Simulation summary

* α-cristobalite SiO2(101) (4.9 single silanols/nm²), ordered monolayer of the aminosilane C16H21NSi (O-H* + R-SiMe2(NMe2) → O-SiMe2R* + HNMe2, R = biphenyl-4-yl), areal density 2.45 nm⁻², 2-molecule supercell: optB88-vdW on rev-vdW-DF2 geometries (remark: not checked against measurements) reaction energy per molecule relative to the uncoated surface and gas-phase molecules (negative = favorable) -1.68 eV